Within DFT-PBEsol, Mn diffusion along the Σ11 (113)[11̄0] symmetric tilt grain boundary in fcc Ir (remark: the same calculation in r2SCAN missed its lab check) is found to have an activation energy including any defect formation (along [1-10]) of 2.90 eV, an activation energy including any defect formation (along [33-2]) of 4.26 eV, an activation energy in the easiest direction minus the bulk's of -1.65 eV and an activation energy in the easiest direction minus the bulk's, plus the segregation energy of -1.70 eV.